Computed values

4H-SiC, B at an interstitial site (B_i), polytype 4H, defect charge +3, defect conc. 1E20/cm3, temp. 300 K, RTA, excl. free-carrier scattering by PBEsol (partly with r²SCAN force constants) + T-matrix and Boltzmann transport (remark: the same calculation in r2SCAN missed its lab check on dopants that give free carriers; the defect's scattering is probably a little low; from a small supercell, whose images affect the defect strongly) => phonon frequency at 50% cumulative lattice thermal conductivity 3.9 THz, cutoff phonon mean free path for 50% accumulation of κ_lat 1100 nm
zinc-blende GaP [F-43m], Ta on Ga's site, neutral, 2 unpaired electrons, 1e20 defects/cm³, 300 K, relaxation-time approximation by PBEsol (partly with r²SCAN force constants) + T-matrix and Boltzmann transport (remark: the same calculation in r2SCAN missed its lab check; leaves out scattering by the defect's spin or reorientation; from a small supercell, whose images affect the defect strongly) => phonon frequency at 50% cumulative lattice thermal conductivity 1.3 THz, cutoff phonon mean free path for 50% accumulation of κ_lat 430 nm
diamond cubic Si [Fd-3m], F at an interstitial site (F_i), charge state -1, free-carrier scattering neglected, defect concentration 1 × 10²⁰ cm⁻³, T = 300 K, RTA by PBEsol (partly with r²SCAN force constants) + T-matrix and Boltzmann transport (remark: the same calculation in r2SCAN missed its lab check on dopants that give free carriers) => phonon frequency at 50% cumulative lattice thermal conductivity 1.6 THz, cutoff phonon mean free path for 50% accumulation of κ_lat 1500 nm
beta-Si3N4 [P63/m], substitutional La on the Si site (LaSi), 1E20 defects/cm3 of charge -1, La shifted off its lattice site (interstitial-like, adjacent vacancy), no phonon scattering by carriers, single-mode RTA, 300 K by PBEsol (partly with r²SCAN force constants) + T-matrix and Boltzmann transport (remark: the same calculation in r2SCAN missed its lab check on dopants that give free carriers; the defect's scattering is probably a little low; this method makes the pure crystal's conductivity far too high) => phonon frequency at 50% cumulative lattice thermal conductivity 4.0 THz, cutoff phonon mean free path for 50% accumulation of κ_lat 77 nm
MgO [Fm-3m], substitutional B on the Mg site (BMg), 1×10²⁰ cm⁻³ neutral defects, each with 1 unpaired electron and boron relaxed off-center, at 300 K in the relaxation time approximation by r²SCAN + T-matrix and Boltzmann transport (remark: this method missed its lab check; leaves out scattering by the defect's spin or reorientation) => phonon frequency at 50% cumulative lattice thermal conductivity 5.3 THz, cutoff phonon mean free path for 50% accumulation of κ_lat 33 nm
β-Ga2O3 [C2/m], substitutional B on the Ga site (BGa), tetrahedral Ga site, neutral, B relaxed off the site, 1e20 defects/cm³, 300 K, relaxation-time approximation by PBEsol (partly with r²SCAN force constants) + T-matrix and Boltzmann transport (remark: the same calculation in r2SCAN missed its lab check) => phonon frequency at 50% cumulative lattice thermal conductivity 2.0 THz, cutoff phonon mean free path for 50% accumulation of κ_lat 71 nm
c-BN, Li at an interstitial site (Li_i), charge state +1, free-carrier scattering neglected, defect concentration 1 × 10²⁰ cm⁻³, T = 300 K, RTA by HSE06 (partly with r²SCAN force constants) + T-matrix and Boltzmann transport (remark: the same calculation in r2SCAN missed its lab check on dopants that give free carriers; the defect's scattering is probably a little low) => phonon frequency at 50% cumulative lattice thermal conductivity 8.9 THz, cutoff phonon mean free path for 50% accumulation of κ_lat 410 nm
ZnInGaO4 [R3m], Be on In's site, ordered model, charge -1, Be relaxed off the site, no free-carrier scattering, 1e20 defects/cm³, 300 K, relaxation-time approximation by PBEsol (partly with r²SCAN force constants) + T-matrix and Boltzmann transport (remark: the same calculation in r2SCAN missed its lab check on dopants that give free carriers; the defect's scattering is probably a little low; the real, disordered material conducts heat much less well) => phonon frequency at 50% cumulative lattice thermal conductivity 1.3 THz, cutoff phonon mean free path for 50% accumulation of κ_lat 250 nm